DFT results

[r2SCAN+rVV10] H-terminated Si(110) (one H per top Si atom) with 9.6 H per nm² replaced by I, removal of one surface atom as SiI2(g), simulation cell with a 1.25 nm² cross-section parallel to the surface (remark: not checked against measurements; a rebuilt layer, which a real surface needn't reach; an upper bound): removal energy (at the easiest site found, with any ligands taken from the surface) = 3.15 eV